Formula & Symmetry & System & Method & Remark & Result \\
\hline
β-Si3N4(0001) with 6.0 OH and 6.0 NH per nm² & - & etch step (*N)2SiF2 + HF(g) → (*N)SiF3 + *NH (HF breaking the Si-N back bond; once the site has reacted with 1 HF; the site also has a dative bond to *NH2), 1.50 nm² cell & r²SCAN+rVV10 & the surface is metastable, as it has a lower form; charges from the smooth valence density & total Bader charge of the gas-derived atoms in the adsorbed product state -0.38 e \\
isolated neutral C–Rb atom pair & - & lowest-energy electronic solution found, head-on encounter, energy as E_CM & scalar-relativistic CCSD(T) & not checked against measurements & classical turning point at 1 eV 1.852 Å; classical turning point at 3 eV 1.648 Å; classical turning point at 10 eV 1.341 Å; classical turning point at 30 eV 1.089 Å; classical turning point at 100 eV 0.834 Å; classical turning point at 300 eV 0.599 Å \\
diffusion of the interstitial Cu along the Σ5 (310)[001] symmetric tilt grain boundary in rock-salt TiN & - & - & RPBE & not checked against measurements & ΔE_m ([001]) 2.25 eV; ΔE_m ([1-30]) 2.54 eV; minimum migration barrier over directions, relative to the bulk value 1.17 eV; migration barrier in the easiest direction minus the bulk's, plus the segregation energy -4.30 eV \\
clean silicon (001) surface with a 2×1 reconstruction & - & reaction PH3(g) → PH2* + H* (dissociative adsorption) at the two atoms of one dimer (bare Si and bare Si), surface supercell of 2.36 nm² & r²SCAN+rVV10 & this method missed its lab check on barriers & E_a from the adsorbed state 0.71 eV; ΔE_TS with reactants at infinite separation as reference -0.59 eV; reverse barrier 1.80 eV \\
the aqueous cleavage of the Si-H bond of Si(GeH3)(OH)2-H (a cluster model of SiGe) by water & - & 3 further explicit waters, in pure water, an alternative to the lowest path found, associative path & LC-ωPBE-D3(BJ)/SMD//B3LYP-D4 & this method missed its lab check & ΔG‡(25 °C, largest rise from reactants or any earlier minimum) 101.7 kJ/mol \\
O vacancy in amorphous Al2O3 stack with TiN(001) electrodes and 5.2 extra O per nm² & - & 1.9 Å from the outermost atomic plane of the electrode at interface 1, coordinated by 2 Al and 1 Ti, 8.6×10¹³ cm⁻² & DFT-PBEsol & one site in one model & electron transfer to the electrode from the defect (QTAIM/Bader), number of electrons 0.69 \\
O_i in the W(110)-electrode/amorphous Al2O3/W(110)-electrode stack with 6.2 nm⁻² of excess O & - & N = 8.8×10¹³ cm⁻², inside the electrode at 3.3 Å from interface 1 & LAK & one site in one model; only its sign was checked against measurements & ΔΦ_e, positive for increasing effective work function 0.00 eV \\
Te-substituted Pca2₁ HfO2, 6.25% of cation sites & - & 0 GPa, Hf30Te2O64 quasirandom supercell, single configuration & DFT (r2SCAN) & not checked against measurements & bulk modulus (Voigt–Reuss–Hill average) 211 GPa; G_VRH 112 GPa \\
tetragonal (P42/nmc) Hf0.5Zr0.5O2 with Al on 6.25% of the cation sites and compensating vacancies on 1.56% of the O sites & - & clamped to the polar phase's (111) plane at 0% biaxial strain, in its own lowest orientation, one quasi-random Hf15Zr15Al2O63 cell & HSE06 on r²SCAN+rVV10 geometries & the same calculation in r2SCAN+rVV10 missed its lab check; the tetragonal cell is distorted, and is tetragonal only on average & film energy relative to the polar orthorhombic phase (Pca2_1) film 16.1 meV per formula unit \\
trivalent germanium defect (bonded to two Ge and one O) capped with Cl near the (001) Ge/SiO2 interface & - & 0.6 Å on the germanium side of interface no. 1 & hybrid DFT (HSE06) & one site in one model; the site was built around H, so may be tight; a lower structure may be missing; not checked against measurements & reaction energy ΔE for passivation with a reservoir of Cl2 molecules (Fermi level in the middle of the germanium band gap, negative when exothermic) -1.09 eV; energy change on passivation by HCl, giving off 1/2 H2, with the Fermi level at the centre of the germanium band gap (negative if energy is released) -0.11 eV \\
aqueous cleavage of the Si-N bond of SiF3-N(SiH3)2 (a cluster model of silicon nitride) by HO2⁻ (keeping its O-O bond) & - & 3 extra explicit H2O, [etchant] = 1 M, associative pathway & B3LYP-D4/C-PCM & this method missed its lab check; ωB97M-V's Si-N barriers are far below those from measured etch rates & Gibbs energy change at 25 °C on going from the structure at the foot of the ωB97M-V barrier to the one at its top 74.0 kJ/mol \\
the reaction CO* → C* + O* on Si-terminated NbSi2(10-12) & - & - & RPBE//rev-vdW-DF2 & - & transition-state energy relative to the adsorbed reactant 1.43 eV; TS energy vs. gas-phase reactant 0.41 eV \\
cubic nickel disilicide & Fm-3m & point defect V(Si) & r²SCAN + dilute-defect thermodynamics & not checked against measurements; the real crystal may never be dilute in its defects & effective energy of formation of the defect at low temperature, stoichiometric crystal 0.62 eV \\
gaseous TeH(OEt)⁻ & - & doublet, anion of: ethoxohydridotellurium & ωB97X-D3(BJ) & - & charge on the Te atom from Hirshfeld population analysis (HPA) -0.38 e; net Hirshfeld charge on the single-atom hydrogen ligand of the central tellurium -0.04 e; net charge on the OC2H5 ligand from Hirshfeld population analysis -0.57 e; Hirshfeld spin population on the Te atom 0.69; Hirshfeld atomic spin population of the lone hydrogen atom on the central tellurium 0.01; Hirshfeld spin on the OEt group 0.30 \\
Ta & Im-3m & Be on Ta's site at the top of the slip by 1/2[1-11] on (110) & RPBE on r²SCAN geometries & not checked against measurements & segregation energy at the site closest to the fault plane (negative = bound) -0.230 eV \\
amorphous multicomponent oxide with In, Ga and Zn cations in a mole ratio of 4:2:3 & - & O atom (bonded to 2 In and 2 Zn; 2.53 Å from the defect) at an O vacancy holding one H (charge -1; as H on metal; the missing O was bonded to 3 In; nearest metals In at 1.4 Å, In at 2.1 Å, In at 2.3 Å, Zn at 2.9 Å and Zn at 3.3 Å) & HSE06 on r²SCAN geometries & such values missed their lab check; a learned potential made the glass; it may ionize in a larger cell; metals trap two of the electrons, and in HSE06 such forms are almost never as stable as charge +1 & C_Q (e²qQ/h) of ¹⁷O 2.57 MHz \\